Computed values

V5Si3 in I4/mcm
functional: PBE0
net magnetic moment μ: 0.0 Bohr magnetons per atom